DFT results

Q: What does r2SCAN on HSE06 geometries give for a nearest-neighbor As_{Si}–H_{i} pair in quartz (silica) [P3_221, no. 154] (charge -1, spin 1/2, about C1 symmetry, nucleus: Si with 4 O at 1.60 to 1.63 Å, 3.04 Å from the atom with the most spin) (remark: this charge is never the stable one; the isotropic part lacks core polarization)?
A: The isotropic hyperfine constant a(²⁹Si) is -11.8 MHz and the A_dip(²⁹Si) (A∥ = A_iso + 2A_dip) is -1.06 MHz.

Q: What does ωB97M-V//ωB97X-D3(BJ) give for gaseous Hf(MeCp)2Me⁻ (singlet, anion of: methylbis(methylcyclopentadienyl)hafnium)?
A: The singlet–triplet splitting ΔEST (triplet minus singlet, no ZPE) is 0.34 eV.

Q: What does r2SCAN with semicore states give for an O atom (bonded to 2 Ga and 1 Zn at 1.81 to 2.02 Å) in low-density a-InGaZnO4 model with ρ = 5.53 g·cm⁻³ (defect-free, melt-quenched sample 5) (remark: such values missed their lab check; a learned potential made the glass)?
A: The nuclear quadrupole coupling constant C_Q of ¹⁷O is 4.51 MHz.

Task: estimate the PBE0-D3(BJ)/SMD//B3LYP-D4 result for the aqueous cleavage of the B-N bond of B(NH2)(OH)-NHB(NH2)2 (a cluster model of boron nitride) by acid hydrolysis with H3O⁺ (associative attack at 1 molar etchant, with 3 more water molecules included explicitly) (remark: this method missed its lab check).
Answer: Gibbs free energy of the reactant complex relative to the separated reactants at 25 °C -10.6 kJ/mol, relative Gibbs energy of TS1 (B-O formation, 25 °C, separated reactants taken as zero) 15.5 kJ/mol, G_rel of the 1st intermediate (adduct, T = 25 °C, referenced to separated reactants) -2.8 kJ/mol, ΔG‡ of TS2 (2 H transfers) measured from the separated reactants at 25 °C -3.2 kJ/mol, second-intermediate free energy referenced to the free reactants (adduct, 25 °C) -33.5 kJ/mol and ΔG(TS3, 3 H transfers) vs. separated reactants at 25 °C 3.6 kJ/mol

Q: What does RPBE ΔSCF on r2SCAN+rVV10 geometries give for an N atom (bonded to 2 N, and to Ir of the surface) of intact adsorbed benzotriazole on clean Ir(111) surface (at a coverage of 0.98/nm²) (remark: not checked against measurements)?
A: The core-level N 1s binding-energy shift (relative to N bonded to 2 N in gaseous benzotriazole, after adding the adsorbate-free surface's work function) is -1.39 eV.

Q: What does HSE06 (relaxed in HSE06) give for hydrogen interstitial defect in amorphous In-Ga-Zn oxide of metal composition In:Ga:Zn = 10:1:1 (177-atom cell, configuration 6, Fermi energy at the conduction band edge, ½H2 reference) (remark: a learned potential made the glass; the activation energy is too high, to judge by measurements)?
A: The sum of the lowest formation energy and the long-range migration barrier, charge +1 is -0.18 eV.

Q: What does transition-state theory on HSE06-D3(BJ)//r2SCAN+rVV10 give for octylphosphonic acid adsorbed on amorphous Si3N4 with surface densities of 4.3 NH2 and 4.3 NH per nm² (simulation cell cross-section 2.33 nm²) (remark: not checked against measurements; one patch of a glass that a learned potential made; the slab has a lower form)?
A: The Arrhenius desorption activation energy of the intact molecule at 250 °C is 2.05 eV, the log10 of the first-order rate constant for molecular desorption in s⁻¹ at 150 °C is -2.4, the log10 of the first-order rate constant for molecular desorption in s⁻¹ at 250 °C is 2.3, the log10 of the first-order rate constant for molecular desorption in s⁻¹ at 350 °C is 5.5 and the log10 of the first-order rate constant for molecular desorption in s⁻¹ at 450 °C is 7.7.

Q: What does rev-vdW-DF2 give for AlCp adsorbed on Al/Co-terminated CoAl(110)?
A: The d_min(Al–Co), adsorbate Al to surface Co is 2.39 Å, the nearest-neighbor distance from adsorbate Al to surface Al is 2.80 Å, the longest Al-C bond length in the adsorbate is 2.26 Å and the length of the longest C-C bond within the adsorbed species is 1.43 Å.

Task: estimate the ωB97M-V//ωB97X-D3(BJ) result for gaseous GeH2(PMe3) (name: dihydrido(trimethylphosphine)germanium) (remark: not checked against measurements; the ion is at best metastable).
Answer: anion VDE (anion is a weakly bound complex of fragments) 1.22 eV

Task: estimate the DD-PBE0 on HSE06 geometries result for a nearest-neighbor v_{O}–v_{O} pair in corundum (alumina) (charge -1, spin 1/2, about Ci symmetry, nucleus: Al with 5 O at 1.88 to 1.98 Å, 2.86 Å from the atom with the most spin, mean of 2 alike) (remark: the sign means little, as η is near 1).
Answer: ²⁷Al quadrupolar coupling constant -4.07 MHz

Q: What does rev-vdW-DF2 give for parallel-stacked bilayer H-MoTe2 sliding from AbA BcB to AbA CaC (sites labeled bottom to top, uppercase for anions and lowercase for cations) (remark: not checked against measurements)?
A: The lattice constant (fixed at the monolayer value) is 3.523 Å, the change in the potential step ΔV = V(vacuum above) − V(vacuum below) is 116.4 mV, the switchable 2D polarization (half the absolute change in out-of-plane dipole moment per unit area) is 0.515 pC/m, the 2D stiffness coefficient C11 of a single layer is 88.5 N/m and the 2D stiffness coefficient C12 of a single layer is 19.6 N/m.

Q: What does ωB97X-D3(BJ) give for gaseous RhCp(PH3)⁺ (doublet, cation of: (cyclopentadienyl)(phosphine)rhodium)?
A: The zero point energy (ZPE) is 3.074 eV.

Q: What does r2SCAN+rVV10 give for an isolated slab with 6 metal-atom layers built from bulk P21/c HfO2 in the (100) orientation (2 O per face in a 27 Å² surface unit cell, each replaced with 2 F) (remark: not checked against measurements)?
A: The cation-plane spacing d(1–2), numbered from the outermost plane, mean of top and bottom is 2.509 Å, the cation-plane spacing d(2–3), numbered from the outermost plane, mean of top and bottom is 2.753 Å and the cation-plane spacing d(3–4), numbered from the outermost plane, mean of top and bottom is 2.295 Å.

Task: estimate the transition-state theory with Eckart tunneling on ωB97M-V//ωB97X-D3(BJ) (ωB97X-V for some structures) result for the bimolecular gas-phase exchange MoOCl4 + Zn(C2H5)2 → MoO(C2H5)Cl3 + Zn(C2H5)Cl (remark: not checked against measurements; overstated, as the saddle lies below the reactants).
Answer: log10 per-collision reaction probability (HPL, 100 °C) -3.6, log10 per-collision reaction probability (HPL, 200 °C) -4.1, log10 per-collision reaction probability (HPL, 300 °C) -4.4 and log10 per-collision reaction probability (HPL, 400 °C) -4.6

Task: estimate the HSE06 hybrid DFT result for K_{i} diffusion in diamond cubic silicon [Fd-3m, no. 227] (path: the lowest for long-range travel, charge +1) (remark: the same calculation in r2SCAN missed its lab check).
Answer: ΔVm (> 0 if the migration barrier rises under compression) 1.8 Å3, ∂Em/∂ε_biax in the (001) plane, tensile strain positive -14 meV/%, lower limit over orientations of the slope of hopping barrier versus tensile strain, uniaxial loading along [110] -80 meV/% and (∂Em/∂ε)_max over orientations, uniaxial stress along [110], tension positive 67 meV/%

Task: estimate the RPBE ΔSCF on r2SCAN+rVV10 geometries result for a C atom (bonded to H, C and S, and to Rh of the surface; one of 2 alike) of intact adsorbed thiophene on clean Rh(111) surface (at a coverage of 1.01/nm²) (remark: not checked against measurements; at best metastable, as a reacted form is lower).
Answer: core-level C 1s binding-energy shift (relative to C bonded to H, C and S in gaseous thiophene, after adding the adsorbate-free surface's work function) -1.04 eV